compound	symmetry	functional	remark	energy of mixing from HfN and ScN in the Fm-3m structure [meV/atom]
HfScN$_2$	P4/mmm	PBE	doubtful: it includes the strain energy of another functional's geometry	-85.99